Simulation summary

- OH-terminated α-cristobalite SiO2(101) bearing 4.9 single Si–OH groups per square nanometer, S atom (in C8H19MoN2S; bonded to H and Mo; accepting an H bond from O) of the adsorbed product of the step O-Mo(NtBu)2(NMe2)* + H2S → O-Mo(NtBu)2(SH)* + HNMe2 (earlier: Mo(NtBu)2(NMe2)2 binds at O-H and loses NMe2 as HNMe2), at a coverage of 0.61/nm²: r2SCAN+rVV10 (remark: the product may have lower forms) bond length S-H 1.35 Å, bond length S-Mo 2.37 Å, hydrogen-bond length from H to its acceptor (accepted from O) 2.33 Å, height above the adsorbate-free surface's top heavy atom 2.5 Å